Calculated properties

1. Hf3ZrB6 (space group Amm2), spin-orbit: if heavy: the Boltzmann equation for a metal (r²SCAN, scaled by Ziman's formula, with PBEsol's spin-orbit correction) phonon-limited resistivity at 77 K by Ziman's formula in r2SCAN, with any correction for spin-orbit coupling 1.44 μΩ cm